First-principles data

HfWSi₂C₄ (P3m1) | r²SCAN | formation energy per atom 0.01 eV atom⁻¹
Hf2Zr4S3 (P-1) | GGA-PBEsol | formation energy per atom -1.16 eV atom⁻¹
scandium indium bismuth oxide Sc₃InBi₂O₄ (Amm2) | GGA-PBEsol | formation energy per atom -2.20 eV atom⁻¹
kagome-staircase Ni₃V₂O₈ | HSE (remark: doubtful: it includes the strain energy of another functional's geometry) | formation energy per atom -2.07 eV atom⁻¹
Ti3Cu3S8 (R-3m) | N12 | formation energy per atom -0.81 eV atom⁻¹
CoAg₂Cu₂ intermetallic (I4/mmm) | GAM (remark: doubtful: it includes the strain energy of another functional's geometry) | formation energy per atom 0.22 eV atom⁻¹
Y₃LuS₃O₄ (Amm2) | MACE-MPA-0 (machine-learned potential) | formation energy per atom -2.96 eV atom⁻¹
magnesium cadmium chloride MgCd₂Cl₆ (C2/m), isolated sheet, 1L | rVV10 | formation energy per atom -1.48 eV atom⁻¹